crystal; space group; method; remark; result; experiment
Cd4Hg2SeS5; P3m1, no. 156; PET-OMat-S (machine-learned potential); -; "isotropic shear modulus μ (Hill approximation) 16.80 GPa; Hill-averaged Young's modulus 45.28 GPa; C11 77.46 GPa; C12 38.18 GPa; C13 33.00 GPa; C33 83.58 GPa"; -
MnSnO3; R3c; rigid-ion Morse (force field); not the ground state; "isotropic shear modulus μ (Hill approximation) 90.34 GPa; Hill-averaged Young's modulus 229.5 GPa; C11 285.6 GPa; C12 104.5 GPa; C13 114.7 GPa; C33 258.6 GPa"; -
intermetallic CoNiAl2; P21, no. 4; MACE-MPA-0 (machine-learned potential); -; "isotropic shear modulus μ (Hill approximation) 82.54 GPa; Hill-averaged Young's modulus 210.5 GPa"; -
Na2TaNbO6; R3; SevenNet-l3i5 (machine-learned potential); -; "isotropic shear modulus μ (Hill approximation) 51.73 GPa; Hill-averaged Young's modulus 134.0 GPa; C11 198.2 GPa; C12 71.26 GPa; C13 66.16 GPa; C33 179.4 GPa"; -
GeLuScTiO6; R3, no. 146; MACE-MPA-0 (machine-learned potential); -; "isotropic shear modulus μ (Hill approximation) 47.87 GPa; Hill-averaged Young's modulus 129.2 GPa; C11 205.1 GPa; C12 119.8 GPa; C13 112.6 GPa; C33 187.8 GPa"; -
NaBiTiSnO6; R3; MACE-MPA-0 (machine-learned potential); -; "isotropic shear modulus μ (Hill approximation) 65.97 GPa; Hill-averaged Young's modulus 168.0 GPa; C11 232.9 GPa; C12 105.1 GPa; C13 67.61 GPa; C33 184.0 GPa"; -
intermetallic RuCuAl4; P4/mmm, no. 123; MACE-MPA-0 (machine-learned potential); -; "isotropic shear modulus μ (Hill approximation) 64.08 GPa; Hill-averaged Young's modulus 162.7 GPa; C11 227.1 GPa; C12 44.15 GPa; C13 59.43 GPa; C33 290.5 GPa"; -
intermetallic WAu; Pm-3m, no. 221; EAM (force field); doubtful: the cell is unstable against strain in DFT; "isotropic shear modulus μ (Hill approximation) 79.77 GPa; Hill-averaged Young's modulus 219.6 GPa"; -
2H-carborundum; P63mc, no. 186; GFN1-xTB (tight binding); -; "isotropic shear modulus μ (Hill approximation) 132.9 GPa; Hill-averaged Young's modulus 327.1 GPa; ΔE_mix vs. P63/mmc Si and P63/mmc C 46.49 meV atom⁻¹; Poisson's ratio (Voigt–Reuss–Hill average) 0.231; longitudinal sound speed in the polycrystalline material 11.36 km/s; transverse elastic wave velocity in the polycrystal 6.721 km/s"; "SiC (4-layer polytype, P63mc): Young's modulus = 437 GPa (ceramic, mixed 4H/6H, powder with 0.38 wt% O, 3.18 g/cm3); SiC (phase not stated): shear modulus = 168.3 GPa (298 K, sample density 3.128 g/cm3), longitudinal speed of sound = 11.94 km/s (typical polycrystalline ceramic, density 3.16 g/cm3), transverse speed of sound = 7220 m/s (ceramic, sintered plate, average of nine points, ultrasonic pulse-echo); SiC (α, P63mc): Poisson's ratio = 0.16 (ceramic, 1% voids, 3.177 g/cm3)"
ordered In0.5Al0.5P0.5As0.5; P3m1, no. 156; PBEsol; -; "isotropic shear modulus μ (Hill approximation) 33.64 GPa; Hill-averaged Young's modulus 86.77 GPa; C11 116.3 GPa; C12 48.61 GPa; C13 37.20 GPa; C33 140.5 GPa"; -
SnSi5C6; Cm; GFN1-xTB (tight binding); -; "isotropic shear modulus μ (Hill approximation) 120.1 GPa; Hill-averaged Young's modulus 298.9 GPa; Poisson's ratio (Voigt–Reuss–Hill average) 0.244; empirically predicted hardness HV 18.14 GPa"; -
Cu3Au-type PdAu3; -; PET-OMat-S (machine-learned potential); -; "isotropic shear modulus μ (Hill approximation) 22.96 GPa; Hill-averaged Young's modulus 65.38 GPa; ΔE_mix vs. Fm-3m Pd and Fm-3m Au -97.61 meV atom⁻¹; Poisson's ratio (Voigt–Reuss–Hill average) 0.424; longitudinal sound speed in the polycrystalline material 3.215 km/s; transverse elastic wave velocity in the polycrystal 1.168 km/s"; -